Computed values

According to r2SCAN+rVV10, Cd(CH4N2S)2(SCN)2 [P-1] has a bulk modulus K of 21 GPa.

At the r2SCAN+U level, normal spinel Fe2O4Zn shows a bulk modulus K of 184 GPa. Measurements on Fe2O4Zn (Fd-3m) find a bulk modulus of 182.4 GPa (franklinite, single crystal, adiabatic, synthetic crystal, ultrasonic).

According to DFT (r2SCAN), Cu2Au5Al [Pbam] has a bulk modulus K of 152 GPa.

At the DFT (r2SCAN) level, tetragonal In2MnPd9 [P4/mmm, tetragonal] shows a bulk modulus K of 161 GPa.

According to DFT (r2SCAN), AgIn(SO4)2 [C2/m] has a bulk modulus K of 43 GPa.

At the DFT (r2SCAN) level, orthorhombic InMnS4Sc [Imma, orthorhombic] shows a bulk modulus K of 76 GPa.

At the DFT (r2SCAN) level, orthorhombic AlPd3Ti [Cmcm, orthorhombic] shows a bulk modulus K of 175 GPa.

According to DFT (r2SCAN), tetragonal Bi2P2PdPt7 [I4/mmm, tetragonal] has a bulk modulus K of 153 GPa.

According to DFT (r2SCAN), orthorhombic Ca3Cu2Ga9 [Immm, orthorhombic] has a bulk modulus K of 68 GPa.

According to DFT (r2SCAN), bytízite (Cu3SbSe3) has a bulk modulus K of 58 GPa.

According to DFT (r2SCAN), AlB2-type HfB2 [P6/mmm] has a bulk modulus K of 257 GPa. Experimentally, it has a bulk modulus of 222 GPa.

At the DFT (r2SCAN) level, rhombohedral HfS8Ti4 [R-3m, rhombohedral] shows a bulk modulus K of 75 GPa.

At the r2SCAN+rVV10 level, triclinic C7H9LiO9S [P-1, triclinic] shows a bulk modulus K of 23 GPa.

At the DFT (r2SCAN) level, tetragonal As2MnRhSr [I-4m2, tetragonal] shows a bulk modulus K of 69 GPa.

According to DFT (r2SCAN), tetragonal NiPd9Ti2 [P4/mmm, tetragonal] has a bulk modulus K of 185 GPa.

According to DFT (r2SCAN), monoclinic Ir2Si4Y3 [C2/m, monoclinic] has a bulk modulus K of 124 GPa.